According to r2SCAN+U, Ti11IrO24 (No. 47) has a G-modulus of 110 GPa and a tensile modulus of 286 GPa.

At the r²SCAN level, IrPd12Pt12Cu7 (No. 221) shows a G-modulus of 69 GPa and a tensile modulus of 187 GPa.

At the r2SCAN+rVV10 level, Sc5BiSb4 (No. 87) shows a G-modulus of 41 GPa and a tensile modulus of 102 GPa.

According to r2SCAN+rVV10, Rb2PdAu2 (No. 64) has a G-modulus of 17 GPa and a tensile modulus of 46 GPa.